- Sc₅GeTe₄ in I4/m, (100) surface, 13.7 Å film: GGA-PBEsol density of states N(E) averaged over approximately E_F ± 0.2 eV 0.673 states/eV per atom
- Sr4Mg3Zn2, (110) film, about 8 Å thick (on the ordered crystal's own axes): HSE density of states N(E) averaged over approximately E_F ± 0.2 eV 0.814 states/eV per atom
- YAuAgIn in F4̄3m, (110) surface, 7.3 Å film: TM density of states N(E) averaged over approximately E_F ± 0.2 eV 0.668 states/eV per atom
- ScTiIr in Pnma, (100) surface, 9.7 Å film: DFT-LDA density of states N(E) averaged over approximately E_F ± 0.2 eV 1.164 states/eV per atom
- Ta₂WC₃ in I4/mmm: r²SCAN+rVV10 density of states N(E) averaged over approximately E_F ± 0.2 eV 0.362 states/eV per atom
- CoAgCu2 in R3m, (11-20) surface, 7.8 Å film: GGA-PBEsol density of states N(E) averaged over approximately E_F ± 0.2 eV 0.741 states/eV per atom, spin polarization ratio near the Fermi energy -50.11 %, maximum atom-resolved spin moment 1.815 μB
- NiAu2Zn2, (001) film, about 11 Å thick (on the ordered crystal's own axes), with Mg for the outermost Zn: DFT-LDA density of states N(E) averaged over approximately E_F ± 0.2 eV 0.448 states/eV per atom
- Nb2ZnAl3 in P63/mmc, (10-10) surface, 13.3 Å film: r²SCAN density of states N(E) averaged over approximately E_F ± 0.2 eV 0.488 states/eV per atom
- RuTlOCl₄ in C2/m: rVV10 density of states N(E) averaged over approximately E_F ± 0.2 eV 0.449 states/eV per atom, polycrystalline shear modulus in the Voigt-Reuss-Hill approximation 22.24 GPa, E_Hill 55.96 GPa, ν_VRH 0.258
- CoPt2Ni3 in P-3m1: GGA-PBEsol density of states N(E) averaged over approximately E_F ± 0.2 eV 1.350 states/eV per atom, spin polarization ratio near the Fermi energy -72.31 %, polycrystalline shear modulus in the Voigt-Reuss-Hill approximation 115.2 GPa, E_Hill 298.4 GPa, C11 435.4 GPa, C12 173.1 GPa
- CaMgAl in P6̄2m, (101̄0) surface, 6.8 Å film: GGA-PBEsol (remark: doubtful) density of states N(E) averaged over approximately E_F ± 0.2 eV 0.857 states/eV per atom
- Pt₂Sn in I4/mmm, (100) surface, 7.8 Å film: HSE density of states N(E) averaged over approximately E_F ± 0.2 eV 0.465 states/eV per atom